compound  space group  method  result
AgClO4·H2O  Pbca  r2SCAN+rVV10  electric field gradient Vzz at Ag -7.93 ×10²¹ V/m²; EFG asymmetry parameter η at the Ag site 0.30; electric field gradient Vzz at Cl -0.49 ×10²¹ V/m²; EFG asymmetry parameter η at the Cl site 0.91; size of the Cl NMR quadrupolar coupling CQ 0.971 MHz; highest zero-field quadrupole resonance frequency of the Cl nuclei 0.549 MHz
AlCrWO6  P-31c  r2SCAN+U  largest magnetic moment from the spin density integrated over an atomic sphere 2.48 Bohr magnetons; stabilization energy of the best altermagnetic state over the best competing magnetic state -0.2 meV per magnetic atom